DFT results

When VMnF₆ (P1̄) is calculated with r²SCAN+U shifted to the HSE06 gap, the long-wavelength refractive index is 1.70, the optical permittivity ε_opt is 2.90, the 589 nm refractive index is 1.86, the Δn (long-wavelength limit) is 0.149, the refractive-index anisotropy at 589 nm is 0.350 and the direct absorption onset at α = 1 μm⁻¹ is 2.45 eV.